First-principles data

At the GGA-PBEsol level, the neutral Znᵢ defect in PdSr₄Zn₃ (space group Pmm2) (32-atom cell) shows a density of states within about 0.4 eV of the Fermi energy of 0.657 states/eV per atom. At the vdW-DF2 level, the Sn_Sb defect in half-Heusler NiSbTi (1 in 8) shows a density of states within about 0.4 eV of the Fermi energy of 1.463 states/eV per atom. At the r2SCAN meta-GGA level, the neutral Vac_Ta defect (site 1 of 2) in C₃NbTaTi (space group P3m1) (48-atom cell) shows a density of states within about 0.4 eV of the Fermi energy of 0.272 states/eV per atom. At the GGA-PBEsol level, the Mg_In defect in rock-salt InN (space group Fm3̄m) (1 in 16) shows a density of states within about 0.4 eV of the Fermi energy of 0.336 states/eV per atom. According to HSE06 hybrid DFT, the Co_Ni defect (next to 3 Al, 1 Cu, 3 Ni and 4 Ti) in Al₂CuNi₃Ti₂ (space group P3m1) (1 in 12) has a density of states within about 0.4 eV of the Fermi energy of 0.395 states/eV per atom. According to GGA-PBEsol, a neutral Al vacancy (10-fold site) in BaFe2Al9 (space group P6/mmm) (24-atom cell) has a density of states within about 0.4 eV of the Fermi energy of 0.576 states/eV per atom. At the r2SCAN+D3(BJ) level, Mo₃ReS₆Te₂ (space group Pmm2) shows a density of states within about 0.4 eV of the Fermi energy of 0.255 states/eV per atom. According to SCAN, Mo substituting for Fe in ScFeAl5 (space group P4/mmm) (1 in 4) has a density of states within about 0.4 eV of the Fermi energy of 0.450 states/eV per atom. At the HSEsol level, the Ca_Y defect (5-fold site) in Co₂SiY₅ (space group Fmmm) (1 in 20) shows a density of states within about 0.4 eV of the Fermi energy of 0.658 states/eV per atom. At the r2SCAN-L level, the Nb_Mn defect in Al₁₂Mn (space group Im3̄) (1 in 4) shows a density of states within about 0.4 eV of the Fermi energy of 0.334 states/eV per atom. At the r2SCAN meta-GGA level, As₂PY₃ (space group Immm) shows a density of states within about 0.4 eV of the Fermi energy of 0.086 states/eV per atom. According to GGA-PBEsol, the S_Te defect in CuSc₄Te (space group P2₁/m) (1 in 4) has a density of states within about 0.4 eV of the Fermi energy of 1.102 states/eV per atom. At the HISS level, the Pb_Ga defect (next to 3 N) in AsGa₄N₃ (space group Cm) (1 in 16) shows a density of states within about 0.4 eV of the Fermi energy of 0.062 states/eV per atom. According to r2SCAN meta-GGA, Mo substituting for Cu in orthorhombic Cu2GeSe3 (space group Imm2) (10% Mo) has a density of states within about 0.4 eV of the Fermi energy of 0.229 states/eV per atom. According to GGA-PBEsol, the C_N defect in Ca₃N₃W (space group P6₃/m) (1 in 12) has a density of states within about 0.4 eV of the Fermi energy of 0.472 states/eV per atom. At the r2SCAN+rVV10 level, FeNi₆Pd (space group P6̄m2) shows a density of states within about 0.4 eV of the Fermi energy of 1.030 states/eV per atom, a spin polarisation near the Fermi level of -71.01 % and a largest single-site spin moment (m_max) of 3.237 μ_B.